Simulation summary

PBEsol on HSE06 geometries predicts that a defect pair of substitutional Ca on the Al site and substitutional Y on the Al site in AlN (charge +1, spin 1, about Cs symmetry, nucleus: N with 4 Al at 1.86 to 1.90 Å, 2.79 Å from the atom with the most spin, mean of 2 alike) (remark: the sign means little, as η is near 1) has an e²Qq/h (¹⁴N) of 0.12 MHz.

HSE06 on r2SCAN geometries gives a Zn atom (neighbours O at 1.95, 1.98 and 2.02 Å; H at 1.62 Å; nearest metal Zn at 2.78 Å; 1.62 Å from the defect) at an O vacancy holding one H (charge -1; as H on metal; the missing O was bonded to 1 In and 2 Zn; nearest metals Zn at 1.7 Å, Zn at 1.9 Å, In at 2.1 Å, Zn at 3.3 Å and Zn at 3.5 Å) in amorphous ternary oxide containing indium and zinc in a mole ratio of 1 to 1 (remark: such values missed their lab check; a learned potential made the glass; it may ionize in a larger cell; metals trap two of the electrons, and in HSE06 such forms are almost never as stable as charge +1; the sign means little, as η is near 1) a zinc-67 quadrupolar coupling C_Q of -15.9 MHz and an EFG asymmetry parameter η of 0.94.

HSE06-D3(BJ)//r2SCAN+rVV10 gives the reaction O-ZnMe* + H2O → O-Zn(OH)* + CH4 (co-reactant's ligand exchange; following O-H* + ZnMe2 → O-ZnMe* + CH4; the grafted Zn is bonded to one O and one OH of the surface) on hydroxylated rutile SnO₂(110) with 4.7 terminal OH and 4.7 bridging OH per nm² (1.29 nm² cell) (remark: not checked against measurements; other bonds change too; sensitive to the slab's thickness) a net reaction energy including product desorption, from separated reactants to separated products of -0.87 eV, an E_rxn with the gaseous product still adsorbed, relative to the separated reactants of -1.14 eV and an energy needed to release the adsorbed product into the gas phase of 0.27 eV.

rev-vdW-DF2 gives SiH₃SiH₂ on Si-terminated Mo₃Si(110) with 3.7 preadsorbed PF₃ per nm² (1.35 nm² cell) (remark: this method missed its lab check on clean surfaces; the layer rearranges into a higher form than its reference, and a lower one may exist) a formation energy referenced to gas-phase SiH₄ and H₂ of -1.20 eV.